Computed values

BaSnS<sub>2</sub> [#14] / r2SCAN+rVV10 / lattice thermal conductivity along a at 300 K by the Boltzmann equation in r2SCAN 1.68 W/(m K) / lattice thermal conductivity along b at 300 K by the Boltzmann equation in r2SCAN 0.81 W/(m K) / lattice thermal conductivity along c at 300 K by the Boltzmann equation in r2SCAN 1.53 W/(m K) / free path beyond which half of the heat is carried at 300 K by the Boltzmann equation in r2SCAN 14.0 nm / mean lattice thermal conductivity with one isotope of each element at 300 K by the Boltzmann equation in r2SCAN 1.33 W/(m K) / share of the heat-carrying phonons' scattering that is by four-phonon collisions at 300 K by the Boltzmann equation in r2SCAN 7.7 %
Sr<sub>3</sub>Al<sub>3</sub>Ge<sub>2</sub>SbO<sub>14</sub> [#150] / r²SCAN / lattice thermal conductivity along a at 300 K by the Boltzmann equation in r2SCAN 2.05 W/(m K) / lattice thermal conductivity along b at 300 K by the Boltzmann equation in r2SCAN 2.05 W/(m K) / lattice thermal conductivity along c at 300 K by the Boltzmann equation in r2SCAN 3.06 W/(m K) / free path beyond which half of the heat is carried at 300 K by the Boltzmann equation in r2SCAN 14.2 nm / mean lattice thermal conductivity with one isotope of each element at 300 K by the Boltzmann equation in r2SCAN 2.41 W/(m K) / share of the heat-carrying phonons' scattering that is by four-phonon collisions at 300 K by the Boltzmann equation in r2SCAN 15.0 %
β-Ba<sub>2</sub>TiO<sub>4</sub> / r²SCAN / lattice thermal conductivity along a at 300 K by the Boltzmann equation in r2SCAN 1.12 W/(m K) / lattice thermal conductivity along b at 300 K by the Boltzmann equation in r2SCAN 1.54 W/(m K) / lattice thermal conductivity along c at 300 K by the Boltzmann equation in r2SCAN 1.11 W/(m K) / free path beyond which half of the heat is carried at 300 K by the Boltzmann equation in r2SCAN 13.1 nm / mean lattice thermal conductivity with one isotope of each element at 300 K by the Boltzmann equation in r2SCAN 1.24 W/(m K) / share of the heat-carrying phonons' scattering that is by four-phonon collisions at 300 K by the Boltzmann equation in r2SCAN 13.9 %
ZnIn<sub>2</sub>SnO<sub>6</sub> [#146] / r²SCAN / lattice thermal conductivity along a at 300 K by the Boltzmann equation in r2SCAN 7.07 W/(m K) / lattice thermal conductivity along b at 300 K by the Boltzmann equation in r2SCAN 7.07 W/(m K) / lattice thermal conductivity along c at 300 K by the Boltzmann equation in r2SCAN 6.75 W/(m K) / free path beyond which half of the heat is carried at 300 K by the Boltzmann equation in r2SCAN 58.2 nm / mean lattice thermal conductivity with one isotope of each element at 300 K by the Boltzmann equation in r2SCAN 7.01 W/(m K) / share of the heat-carrying phonons' scattering that is by four-phonon collisions at 300 K by the Boltzmann equation in r2SCAN 8.4 %
LaInO<sub>3</sub> [#185] / r²SCAN / lattice thermal conductivity along a at 300 K by the Boltzmann equation in r2SCAN 11.69 W/(m K) / lattice thermal conductivity along b at 300 K by the Boltzmann equation in r2SCAN 11.69 W/(m K) / lattice thermal conductivity along c at 300 K by the Boltzmann equation in r2SCAN 13.03 W/(m K) / free path beyond which half of the heat is carried at 300 K by the Boltzmann equation in r2SCAN 159.0 nm / mean lattice thermal conductivity with one isotope of each element at 300 K by the Boltzmann equation in r2SCAN 12.20 W/(m K) / share of the heat-carrying phonons' scattering that is by four-phonon collisions at 300 K by the Boltzmann equation in r2SCAN 6.1 %
CdZnS2 [P-4m2] / r2SCAN+rVV10 / lattice thermal conductivity along a at 300 K by the Boltzmann equation in r2SCAN 13.99 W/(m K) / lattice thermal conductivity along b at 300 K by the Boltzmann equation in r2SCAN 13.99 W/(m K) / lattice thermal conductivity along c at 300 K by the Boltzmann equation in r2SCAN 12.44 W/(m K) / free path beyond which half of the heat is carried at 300 K by the Boltzmann equation in r2SCAN 142.0 nm / mean lattice thermal conductivity with one isotope of each element at 300 K by the Boltzmann equation in r2SCAN 14.36 W/(m K) / share of the heat-carrying phonons' scattering that is by four-phonon collisions at 300 K by the Boltzmann equation in r2SCAN 25.0 %
cubic antiperovskite Mg<sub>3</sub>SbN / r2SCAN+rVV10 / lattice thermal conductivity along a at 300 K by the Boltzmann equation in r2SCAN 9.13 W/(m K) / lattice thermal conductivity along b at 300 K by the Boltzmann equation in r2SCAN 9.13 W/(m K) / lattice thermal conductivity along c at 300 K by the Boltzmann equation in r2SCAN 9.13 W/(m K) / free path beyond which half of the heat is carried at 300 K by the Boltzmann equation in r2SCAN 21.7 nm / mean lattice thermal conductivity with one isotope of each element at 300 K by the Boltzmann equation in r2SCAN 9.39 W/(m K) / share of the heat-carrying phonons' scattering that is by four-phonon collisions at 300 K by the Boltzmann equation in r2SCAN 9.2 %
CdBeS<sub>2</sub> [#33] / r²SCAN / lattice thermal conductivity along a at 300 K by the Boltzmann equation in r2SCAN 7.00 W/(m K) / lattice thermal conductivity along b at 300 K by the Boltzmann equation in r2SCAN 8.37 W/(m K) / lattice thermal conductivity along c at 300 K by the Boltzmann equation in r2SCAN 7.70 W/(m K) / free path beyond which half of the heat is carried at 300 K by the Boltzmann equation in r2SCAN 239.4 nm / mean lattice thermal conductivity with one isotope of each element at 300 K by the Boltzmann equation in r2SCAN 7.90 W/(m K) / share of the heat-carrying phonons' scattering that is by four-phonon collisions at 300 K by the Boltzmann equation in r2SCAN 8.1 %
In<sub>4</sub>SnSb<sub>2</sub>Se [#121] / r2SCAN+rVV10 (remark: without scattering by electrons) / lattice thermal conductivity along a at 300 K by the Boltzmann equation in r2SCAN 6.02 W/(m K) / lattice thermal conductivity along b at 300 K by the Boltzmann equation in r2SCAN 6.02 W/(m K) / lattice thermal conductivity along c at 300 K by the Boltzmann equation in r2SCAN 5.17 W/(m K) / mean lattice thermal conductivity with one isotope of each element at 300 K by the Boltzmann equation in r2SCAN 5.76 W/(m K) / lattice thermal conductivity in its best direction at 300 K by the Boltzmann equation in r2SCAN 6.02 W/(m K)
YWN2 [Pnma] / r2SCAN+rVV10 (remark: without scattering by electrons; metallic, and in good metals electrons carry most of the heat; the lattice part leaves out scattering by electrons, so may be too high) / lattice thermal conductivity along a at 300 K by the Boltzmann equation in r2SCAN 19.54 W/(m K) / lattice thermal conductivity along b at 300 K by the Boltzmann equation in r2SCAN 37.57 W/(m K) / lattice thermal conductivity along c at 300 K by the Boltzmann equation in r2SCAN 18.70 W/(m K) / mean lattice thermal conductivity with one isotope of each element at 300 K by the Boltzmann equation in r2SCAN 25.82 W/(m K) / lattice thermal conductivity in its best direction at 300 K by the Boltzmann equation in r2SCAN 37.57 W/(m K)
Cu<sub>2</sub>CdGeTeS<sub>3</sub> [#8] / r²SCAN / lattice thermal conductivity along a at 300 K by the Boltzmann equation in r2SCAN 3.72 W/(m K) / lattice thermal conductivity along b at 300 K by the Boltzmann equation in r2SCAN 3.65 W/(m K) / lattice thermal conductivity along c at 300 K by the Boltzmann equation in r2SCAN 3.31 W/(m K) / free path beyond which half of the heat is carried at 300 K by the Boltzmann equation in r2SCAN 130.4 nm / mean lattice thermal conductivity with one isotope of each element at 300 K by the Boltzmann equation in r2SCAN 3.56 W/(m K) / share of the heat-carrying phonons' scattering that is by four-phonon collisions in r2SCAN at 300 K 15.2 %
CuCd<sub>2</sub>GaSe<sub>4</sub> [#121] / r²SCAN / lattice thermal conductivity along a at 300 K by the Boltzmann equation in r2SCAN 3.81 W/(m K) / lattice thermal conductivity along b at 300 K by the Boltzmann equation in r2SCAN 3.81 W/(m K) / lattice thermal conductivity along c at 300 K by the Boltzmann equation in r2SCAN 3.57 W/(m K) / free path beyond which half of the heat is carried at 300 K by the Boltzmann equation in r2SCAN 115.6 nm / mean lattice thermal conductivity with one isotope of each element at 300 K by the Boltzmann equation in r2SCAN 3.76 W/(m K) / share of the heat-carrying phonons' scattering that is by four-phonon collisions at 300 K by the Boltzmann equation in r2SCAN 17.7 %
Cu<sub>2</sub>CdSnTe<sub>2</sub>S<sub>2</sub> [#42] / r²SCAN (remark: without scattering by electrons) / lattice thermal conductivity along a at 300 K by the Boltzmann equation in r2SCAN 4.19 W/(m K) / lattice thermal conductivity along b at 300 K by the Boltzmann equation in r2SCAN 3.65 W/(m K) / lattice thermal conductivity along c at 300 K by the Boltzmann equation in r2SCAN 2.84 W/(m K) / mean lattice thermal conductivity with one isotope of each element at 300 K by the Boltzmann equation in r2SCAN 3.59 W/(m K) / lattice thermal conductivity in its best direction at 300 K by the Boltzmann equation in r2SCAN 4.19 W/(m K)
forsterite (Mg<sub>2</sub>SiO<sub>4</sub>) / r2SCAN+rVV10 / lattice thermal conductivity along a at 300 K by the Boltzmann equation in r2SCAN 15.25 W/(m K) / lattice thermal conductivity along b at 300 K by the Boltzmann equation in r2SCAN 7.31 W/(m K) / lattice thermal conductivity along c at 300 K by the Boltzmann equation in r2SCAN 13.15 W/(m K) / free path beyond which half of the heat is carried at 300 K by the Boltzmann equation in r2SCAN 33.6 nm / mean lattice thermal conductivity with one isotope of each element at 300 K by the Boltzmann equation in r2SCAN 12.14 W/(m K) / share of the heat-carrying phonons' scattering that is by four-phonon collisions at 300 K by the Boltzmann equation in r2SCAN 3.5 %; vs observed: thermal conductivity 3 W/(m K) (forsterite, ceramic, 298 K), thermal conductivity 3.3 W/(m K) (forsterite, ceramic)
wolframite InTaO4 [P2/c] / r²SCAN / lattice thermal conductivity along a at 300 K by the Boltzmann equation in r2SCAN 12.70 W/(m K) / lattice thermal conductivity along b at 300 K by the Boltzmann equation in r2SCAN 9.53 W/(m K) / lattice thermal conductivity along c at 300 K by the Boltzmann equation in r2SCAN 16.01 W/(m K) / free path beyond which half of the heat is carried at 300 K by the Boltzmann equation in r2SCAN 48.8 nm / mean lattice thermal conductivity with one isotope of each element at 300 K by the Boltzmann equation in r2SCAN 12.76 W/(m K) / share of the heat-carrying phonons' scattering that is by four-phonon collisions at 300 K by the Boltzmann equation in r2SCAN 3.7 %
Zn<sub>2</sub>GaO<sub>2</sub>N [#36] / r²SCAN / lattice thermal conductivity along a at 300 K by the Boltzmann equation in r2SCAN 33.05 W/(m K) / lattice thermal conductivity along b at 300 K by the Boltzmann equation in r2SCAN 37.32 W/(m K) / lattice thermal conductivity along c at 300 K by the Boltzmann equation in r2SCAN 39.97 W/(m K) / free path beyond which half of the heat is carried at 300 K by the Boltzmann equation in r2SCAN 206.4 nm / mean lattice thermal conductivity with one isotope of each element at 300 K by the Boltzmann equation in r2SCAN 38.86 W/(m K) / share of the heat-carrying phonons' scattering that is by four-phonon collisions at 300 K by the Boltzmann equation in r2SCAN 7.5 %
LiZnBO<sub>3</sub> [#9] / r²SCAN / lattice thermal conductivity along a at 300 K by the Boltzmann equation in r2SCAN 6.09 W/(m K) / lattice thermal conductivity along b at 300 K by the Boltzmann equation in r2SCAN 4.81 W/(m K) / lattice thermal conductivity along c at 300 K by the Boltzmann equation in r2SCAN 4.36 W/(m K) / free path beyond which half of the heat is carried at 300 K by the Boltzmann equation in r2SCAN 45.4 nm / mean lattice thermal conductivity with one isotope of each element at 300 K by the Boltzmann equation in r2SCAN 4.96 W/(m K) / share of the heat-carrying phonons' scattering that is by four-phonon collisions at 300 K by the Boltzmann equation in r2SCAN 10.0 %
NaBeAs [#194] / r²SCAN / lattice thermal conductivity along a at 300 K by the Boltzmann equation in r2SCAN 14.08 W/(m K) / lattice thermal conductivity along b at 300 K by the Boltzmann equation in r2SCAN 14.08 W/(m K) / lattice thermal conductivity along c at 300 K by the Boltzmann equation in r2SCAN 3.00 W/(m K) / free path beyond which half of the heat is carried at 300 K by the Boltzmann equation in r2SCAN 29.0 nm / mean lattice thermal conductivity with one isotope of each element at 300 K by the Boltzmann equation in r2SCAN 10.39 W/(m K) / share of the heat-carrying phonons' scattering that is by four-phonon collisions at 300 K by the Boltzmann equation in r2SCAN 31.4 %
CuGaSnS<sub>4</sub> [#82] / r²SCAN / lattice thermal conductivity along a at 300 K by the Boltzmann equation in r2SCAN 9.02 W/(m K) / lattice thermal conductivity along b at 300 K by the Boltzmann equation in r2SCAN 9.02 W/(m K) / lattice thermal conductivity along c at 300 K by the Boltzmann equation in r2SCAN 12.05 W/(m K) / free path beyond which half of the heat is carried at 300 K by the Boltzmann equation in r2SCAN 145.8 nm / mean lattice thermal conductivity with one isotope of each element at 300 K by the Boltzmann equation in r2SCAN 10.27 W/(m K) / share of the heat-carrying phonons' scattering that is by four-phonon collisions at 300 K by the Boltzmann equation in r2SCAN 16.6 %
SrZnAsF [#129] / r2SCAN+rVV10 / lattice thermal conductivity along a at 300 K by the Boltzmann equation in r2SCAN 5.42 W/(m K) / lattice thermal conductivity along b at 300 K by the Boltzmann equation in r2SCAN 5.42 W/(m K) / lattice thermal conductivity along c at 300 K by the Boltzmann equation in r2SCAN 3.45 W/(m K) / free path beyond which half of the heat is carried at 300 K by the Boltzmann equation in r2SCAN 25.8 nm / mean lattice thermal conductivity with one isotope of each element at 300 K by the Boltzmann equation in r2SCAN 4.79 W/(m K) / share of the heat-carrying phonons' scattering that is by four-phonon collisions at 300 K by the Boltzmann equation in r2SCAN 7.1 %
NiWO<sub>4</sub> [#13] / r²SCAN (remark: without scattering by spins) / lattice thermal conductivity along a at 300 K by the Boltzmann equation in r2SCAN 8.56 W/(m K) / lattice thermal conductivity along b at 300 K by the Boltzmann equation in r2SCAN 7.06 W/(m K) / lattice thermal conductivity along c at 300 K by the Boltzmann equation in r2SCAN 12.21 W/(m K) / mean lattice thermal conductivity with one isotope of each element at 300 K by the Boltzmann equation in r2SCAN 9.36 W/(m K) / lattice thermal conductivity in its best direction at 300 K by the Boltzmann equation in r2SCAN 12.23 W/(m K)
chalcopyrite MgSiP<sub>2</sub> / r²SCAN / lattice thermal conductivity along a at 300 K by the Boltzmann equation in r2SCAN 26.66 W/(m K) / lattice thermal conductivity along b at 300 K by the Boltzmann equation in r2SCAN 26.66 W/(m K) / lattice thermal conductivity along c at 300 K by the Boltzmann equation in r2SCAN 26.06 W/(m K) / free path beyond which half of the heat is carried at 300 K by the Boltzmann equation in r2SCAN 202.3 nm / mean lattice thermal conductivity with one isotope of each element at 300 K by the Boltzmann equation in r2SCAN 27.07 W/(m K) / share of the heat-carrying phonons' scattering that is by four-phonon collisions at 300 K by the Boltzmann equation in r2SCAN 6.3 %
tetragonal double perovskite Sr<sub>2</sub>ZnWO<sub>6</sub> / r²SCAN / lattice thermal conductivity along a at 300 K by the Boltzmann equation in r2SCAN 1.59 W/(m K) / lattice thermal conductivity along b at 300 K by the Boltzmann equation in r2SCAN 1.59 W/(m K) / lattice thermal conductivity along c at 300 K by the Boltzmann equation in r2SCAN 1.95 W/(m K) / free path beyond which half of the heat is carried at 300 K by the Boltzmann equation in r2SCAN 1.3 nm / mean lattice thermal conductivity with one isotope of each element at 300 K by the Boltzmann equation in r2SCAN 1.71 W/(m K) / share of the heat-carrying phonons' scattering that is by four-phonon collisions at 300 K by the Boltzmann equation in r2SCAN 17.6 %
Ba3CeS7 [Imm2] / r2SCAN+rVV10 / lattice thermal conductivity along a at 300 K by the Boltzmann equation in r2SCAN 2.67 W/(m K) / lattice thermal conductivity along b at 300 K by the Boltzmann equation in r2SCAN 2.45 W/(m K) / lattice thermal conductivity along c at 300 K by the Boltzmann equation in r2SCAN 1.87 W/(m K) / free path beyond which half of the heat is carried at 300 K by the Boltzmann equation in r2SCAN 36.5 nm / mean lattice thermal conductivity with one isotope of each element at 300 K by the Boltzmann equation in r2SCAN 2.34 W/(m K) / share of the heat-carrying phonons' scattering that is by four-phonon collisions at 300 K by the Boltzmann equation in r2SCAN 6.3 %
HgCdTeSe [R3m] / r2SCAN+rVV10 (remark: without scattering by electrons) / lattice thermal conductivity along a at 300 K by the Boltzmann equation in r2SCAN 0.94 W/(m K) / lattice thermal conductivity along b at 300 K by the Boltzmann equation in r2SCAN 0.94 W/(m K) / lattice thermal conductivity along c at 300 K by the Boltzmann equation in r2SCAN 0.73 W/(m K) / mean lattice thermal conductivity with one isotope of each element at 300 K by the Boltzmann equation in r2SCAN 0.87 W/(m K) / lattice thermal conductivity in its best direction at 300 K by the Boltzmann equation in r2SCAN 0.94 W/(m K)
Cd<sub>2</sub>PI [#122] / r²SCAN / lattice thermal conductivity along a at 300 K by the Boltzmann equation in r2SCAN 0.66 W/(m K) / lattice thermal conductivity along b at 300 K by the Boltzmann equation in r2SCAN 0.66 W/(m K) / lattice thermal conductivity along c at 300 K by the Boltzmann equation in r2SCAN 0.75 W/(m K) / free path beyond which half of the heat is carried at 300 K by the Boltzmann equation in r2SCAN 11.7 nm / mean lattice thermal conductivity with one isotope of each element at 300 K by the Boltzmann equation in r2SCAN 0.69 W/(m K) / share of the heat-carrying phonons' scattering that is by four-phonon collisions at 300 K by the Boltzmann equation in r2SCAN 27.7 %
In<sub>6</sub>IrO<sub>12</sub> [#148] / r²SCAN (remark: without scattering by spins) / lattice thermal conductivity along a at 300 K by the Boltzmann equation in r2SCAN 3.36 W/(m K) / lattice thermal conductivity along b at 300 K by the Boltzmann equation in r2SCAN 3.36 W/(m K) / lattice thermal conductivity along c at 300 K by the Boltzmann equation in r2SCAN 4.64 W/(m K) / mean lattice thermal conductivity with one isotope of each element at 300 K by the Boltzmann equation in r2SCAN 3.79 W/(m K) / lattice thermal conductivity in its best direction at 300 K by the Boltzmann equation in r2SCAN 4.64 W/(m K)
Tl2TiO3 [Pnma] / r²SCAN / lattice thermal conductivity along a at 300 K by the Boltzmann equation in r2SCAN 0.82 W/(m K) / lattice thermal conductivity along b at 300 K by the Boltzmann equation in r2SCAN 1.49 W/(m K) / lattice thermal conductivity along c at 300 K by the Boltzmann equation in r2SCAN 0.82 W/(m K) / free path beyond which half of the heat is carried at 300 K by the Boltzmann equation in r2SCAN 5.0 nm / mean lattice thermal conductivity with one isotope of each element at 300 K by the Boltzmann equation in r2SCAN 1.05 W/(m K) / share of the heat-carrying phonons' scattering that is by four-phonon collisions at 300 K by the Boltzmann equation in r2SCAN 18.0 %
In<sub>8</sub>SbAs<sub>7</sub> [#216] / r²SCAN (remark: without scattering by electrons) / lattice thermal conductivity along a at 300 K by the Boltzmann equation in r2SCAN 16.43 W/(m K) / lattice thermal conductivity along b at 300 K by the Boltzmann equation in r2SCAN 16.43 W/(m K) / lattice thermal conductivity along c at 300 K by the Boltzmann equation in r2SCAN 16.43 W/(m K) / mean lattice thermal conductivity with one isotope of each element at 300 K by the Boltzmann equation in r2SCAN 16.47 W/(m K) / lattice thermal conductivity in its best direction at 300 K by the Boltzmann equation in r2SCAN 16.43 W/(m K)
Cu<sub>4</sub>MnSe<sub>4</sub> [#121] / r²SCAN (remark: without scattering by electrons or spins; metallic, and in good metals electrons carry most of the heat; the lattice part leaves out scattering by electrons, so may be too high) / lattice thermal conductivity along a at 300 K by the Boltzmann equation in r2SCAN 3.53 W/(m K) / lattice thermal conductivity along b at 300 K by the Boltzmann equation in r2SCAN 3.53 W/(m K) / lattice thermal conductivity along c at 300 K by the Boltzmann equation in r2SCAN 3.29 W/(m K) / mean lattice thermal conductivity with one isotope of each element at 300 K by the Boltzmann equation in r2SCAN 3.47 W/(m K) / lattice thermal conductivity in its best direction at 300 K by the Boltzmann equation in r2SCAN 3.53 W/(m K)
zinc-blende AlP [#216] / r²SCAN / lattice thermal conductivity along a at 300 K by the Boltzmann equation in r2SCAN 106.44 W/(m K) / lattice thermal conductivity along b at 300 K by the Boltzmann equation in r2SCAN 106.44 W/(m K) / lattice thermal conductivity along c at 300 K by the Boltzmann equation in r2SCAN 106.44 W/(m K) / free path beyond which half of the heat is carried at 300 K by the Boltzmann equation in r2SCAN 192.7 nm / mean lattice thermal conductivity with one isotope of each element at 300 K by the Boltzmann equation in r2SCAN 106.44 W/(m K) / share of the heat-carrying phonons' scattering that is by four-phonon collisions at 300 K by the Boltzmann equation in r2SCAN 9.0 %; vs observed: thermal conductivity 90 W/(m K) (zincblende, 298 K), thermal conductivity 0.9 W/(cm K) (zincblende)
Bi<sub>2</sub>MgO<sub>6</sub> [#162] / r²SCAN / lattice thermal conductivity along a at 300 K by the Boltzmann equation in r2SCAN 7.75 W/(m K) / lattice thermal conductivity along b at 300 K by the Boltzmann equation in r2SCAN 7.75 W/(m K) / lattice thermal conductivity along c at 300 K by the Boltzmann equation in r2SCAN 4.93 W/(m K) / free path beyond which half of the heat is carried at 300 K by the Boltzmann equation in r2SCAN 33.5 nm / mean lattice thermal conductivity with one isotope of each element at 300 K by the Boltzmann equation in r2SCAN 6.83 W/(m K) / share of the heat-carrying phonons' scattering that is by four-phonon collisions at 300 K by the Boltzmann equation in r2SCAN 6.4 %